DFT results

Formula, Symmetry, System, Method, Remark, Conduction band minimum below the vacuum level [eV], lab value
huntite (C₄CaMg₃O₁₂), -, "(01-12) face, terminated by half a plane of O over MgC, half a plane of O and O, from the bulk band edges", hybrid DFT (HSE06), -, 0.57, -
orthorhombic Au₂BaGeS₄, #20, "(011) face, terminated by AuS over 3 S, from the bulk band edges", DFT (r2SCAN), -, 4.27, -
monoclinic strontium iron oxide (Sr₃Fe₂O₈), #12, "(110) face, terminated by half a plane of Sr over Sr and O, from the bulk band edges", DFT (r2SCAN), -, 3.13, -
orthorhombic zinc fluoride (ZnF₂), #60, "(011) face, terminated by F over Zn, from the bulk band edges", hybrid DFT (HSE06), -, 3.19, -
hexagonal F₆K₂Mn, -, "(10-10) face, terminated by half a plane of K over F, from the bulk band edges", r2SCAN+U, -, 3.69, -
SrRu2O6, P63/mcm, "(0001) surface, ending in half a plane of Sr over 3 O, from the bulk band edges", hybrid DFT (HSE06), -, 2.30, -
monoclinic zirconium sulfide (ZrS₃), #11, "(101) face, terminated by S over S and ZrS, from the bulk band edges", hybrid DFT (HSE06), -, 4.42, -
Mg4Te3S, Pmn21, "(110) surface, ending in MgS over MgTe, from the bulk band edges", hybrid DFT (HSE06), -, 2.90, -
hexagonal MoSSe, #187, "(0001) face, terminated by Se over Mo, from the bulk band edges", r2SCAN+rVV10, -, 4.66, -
rhombohedral thallium bismuth telluride (TlBiTe₂), #166, "(0001) face, terminated by half a plane of Tl over Te, from the bulk band edges", r2SCAN+rVV10, -, 3.44, -
rhombohedral manganese hafnium oxide (MnHfO₃), #148, "(10-14) face, terminated by O over 2 O, from the bulk band edges", hybrid DFT (HSE06), -, 1.92, -
orthorhombic tin oxide (SnO₂), #60, "(001) face, terminated by O over Sn, O, O, Sn, O, O and Sn, from the bulk band edges", DFT (r2SCAN), -, 6.22, SnO2 (P42/mnm): electron affinity = 4.5 eV
monoclinic barium strontium calcium telluride (BaSrCa₂Te₄), #10, "(10-1) face, terminated by BaCaTe₂ over Te, from the bulk band edges", r2SCAN+rVV10, -, 2.59, -
orthorhombic yttrium zirconium fluoride (YZr₂F₁₁), #72, "(112) face, terminated by half a plane of F over F, from the bulk band edges", hybrid DFT (HSE06), -, 3.98, -
orthorhombic BaCu₂O₇Si₂, #62, "(100) face, terminated by O over half a plane of Ba₂Si₄, 2 O and 2 O, from the bulk band edges", hybrid DFT (HSE06), -, 2.64, -
rhombohedral MnPSe₃, #148, "(01-12) face, terminated by half a plane of Se over Mn, 2 Se and P, from the bulk band edges", hybrid DFT (HSE06), -, 3.42, -
monoclinic AlCuSSe, #9, "(11-1) face, terminated by Cu over S, from the bulk band edges", DFT (r2SCAN), -, 3.46, -
CuPt-ordered GaInP₂, -, "(11-20) face, terminated by GaInP2 over GaInP2, from the bulk band edges", DFT (r2SCAN), -, 4.18, -
orthorhombic Cl₃NNd₂, #60, "(010) face, terminated by 0.5 Cl (out of NCl) over Nd, Cl, NCl₀.₅ (out of NCl) and Cl, from the bulk band edges", DFT (r2SCAN), 4f levels left out, 2.41, -
rhombohedral vanadium molybdenum oxide (V₃MoO₆), #146, "(01-12) face, terminated by O over O and 2 V, from the bulk band edges", r2SCAN+U, -, 3.37, -
tetragonal As₄CdMgSi₂, #82, "(110) face, terminated by As over CdSi, from the bulk band edges", hybrid DFT (HSE06), -, 3.68, -
monoclinic calcium manganese vanadium oxide (Ca₂MnVO₆), #11, "(010) face, terminated by 2 O over MnV, from the bulk band edges", hybrid DFT (HSE06), -, 5.24, -
orthorhombic AlNOZn, #29, "(120) face, terminated by AlNOZn over AlNOZn, from the bulk band edges", DFT (r2SCAN), -, 3.42, -
orthorhombic barium ruthenium oxide (Ba₄Ru₃O₁₀), #64, "(021) face, terminated by Ba over BaO, from the bulk band edges", DFT (r2SCAN), -, 2.16, -